DFT results

Compound; Symmetry; System; Functional; Remark; Result
Mo2Ti3C2N3; R3m; under an applied pressure of 16 GPa; AM05; doubtful: the average over energy may be far from the value at the Fermi level itself, and can even change the other way; DOS within ~0.2 eV of E_F 0.411 states/eV per atom
Al6MnGe2; P-62m; -; PBEsol; -; "DOS within ~0.2 eV of E_F 0.385 states/eV per atom; shear modulus (VRH average) 50.99 GPa; Hill-averaged Young's modulus 129.5 GPa; second-order elastic constant C11 173.3 GPa; second-order elastic constant C12 68.12 GPa; second-order elastic constant C13 60.56 GPa"
Ir6VTi; P-6m2; -; LDA; -; DOS within ~0.2 eV of E_F 0.596 states/eV per atom
Ni5Ir; P-62m; under an applied pressure of 16 GPa; WC; -; "DOS within ~0.2 eV of E_F 1.623 states/eV per atom; DOS spin polarization near E_F -42.03 %; maximum site-projected spin moment 0.671 μB"
rock salt CdO; -; -; LDA; -; "DOS within ~0.2 eV of E_F 0.202 states/eV per atom; Fermi-surface average of v_F 2.438 10⁵ m/s; shear modulus (VRH average) 51.34 GPa; Hill-averaged Young's modulus 139.5 GPa; energy relative to wurtzite -66.86 meV atom⁻¹; Poisson's ratio ν_H in the Hill approximation 0.359"
rutile VO2; -; +1.12% [110]/[001] shear strain; r2SCAN; -; "DOS within ~0.2 eV of E_F 0.457 states/eV per atom; DOS spin polarization near E_F 100 %; maximum site-projected spin moment 0.960 μB; E_strain 0.503 meV atom⁻¹; shear component of the stress tensor 1.464 GPa"
GaRu2Sc3; P4/mmm; -; PBEsol; -; "DOS within ~0.2 eV of E_F 0.496 states/eV per atom; shear modulus (VRH average) 60.86 GPa; Hill-averaged Young's modulus 157.0 GPa; second-order elastic constant C11 227.4 GPa; second-order elastic constant C12 78.88 GPa; second-order elastic constant C13 87.36 GPa"
LaNiO2; P4/mmm; -; LDA+U; -; "DOS within ~0.2 eV of E_F 0.111 states/eV per atom; DOS spin polarization near E_F 53.82 %; maximum site-projected spin moment 0.963 μB"
TaHf2NbSi4; Pmmm; -; r²SCAN+rVV10; -; DOS within ~0.2 eV of E_F 0.419 states/eV per atom
Al2Ta2Ti; P4/mbm; lattice parameters set to TiMo2Al2 values; PBEsol; -; "DOS within ~0.2 eV of E_F 0.629 states/eV per atom; shear modulus (VRH average) 127.9 GPa; Hill-averaged Young's modulus 321.6 GPa; second-order elastic constant C11 370.1 GPa; second-order elastic constant C12 114.7 GPa; second-order elastic constant C13 176.7 GPa"
MoNb5; P4/mmm; +5.4% [001]/[110] shear strain; OFR2; -; "DOS within ~0.2 eV of E_F 1.165 states/eV per atom; E_strain 4.462 meV atom⁻¹; shear component of the stress tensor 1.585 GPa"
W3Ru4Ti; I4/mmm; on the lattice of Nb3Ru4Ti; WC; -; DOS within ~0.2 eV of E_F 0.815 states/eV per atom
Sn2MgPb2S5; R-3m; -; PBEsol; -; DOS within ~0.2 eV of E_F 0.027 states/eV per atom
PdCo5; P-3m1; -; WC; -; "DOS within ~0.2 eV of E_F 1.089 states/eV per atom; DOS spin polarization near E_F -71.07 %; maximum site-projected spin moment 1.726 μB"
AgCa4GeN2; Amm2; -; rSCAN; -; DOS within ~0.2 eV of E_F 0.151 states/eV per atom
VPd7; I4/mmm; +1% biaxial strain in the (110) plane; PBEsol; doubtful: the average over energy may be far from the value at the Fermi level itself, and can even change the other way; DOS within ~0.2 eV of E_F 1.056 states/eV per atom
As2Ga2S3Te3; R3m; -; r²SCAN+rVV10; -; DOS within ~0.2 eV of E_F 0.131 states/eV per atom
Pd2Ni3In2; C2/m; +4.5% shear strain between [100] and [010]; PBEsol; -; "DOS within ~0.2 eV of E_F 0.708 states/eV per atom; E_strain 6.051 meV atom⁻¹; shear component of the stress tensor 3.082 GPa"
Bi4Cu2Ba; Cmmm; -; TM; -; DOS within ~0.2 eV of E_F 0.489 states/eV per atom
Sc2YS; R-3m; -; SCAN; -; "DOS within ~0.2 eV of E_F 1.226 states/eV per atom; Fermi-surface average of v_F 1.715 10⁵ m/s"
CoTa2; I4/mcm; (110)-plane biaxial strain: +1%; r2SCAN; doubtful: the average over energy may be far from the value at the Fermi level itself, and can even change the other way; DOS within ~0.2 eV of E_F 0.853 states/eV per atom
Al3Y3AgCuIn; P-6; -; r2SCAN; -; DOS within ~0.2 eV of E_F 0.367 states/eV per atom
Ag9Cu; C2/m; -; optPBE-vdW; -; DOS within ~0.2 eV of E_F 0.252 states/eV per atom
Ni7Fe2; P-62m; (10-10)-plane biaxial strain: +2.4%; PBEsol; -; "DOS within ~0.2 eV of E_F 0.953 states/eV per atom; DOS spin polarization near E_F -63.99 %; maximum site-projected spin moment 2.676 μB; E_strain 12.79 meV atom⁻¹; avg. in-plane stress (+ = tension) 7.595 GPa"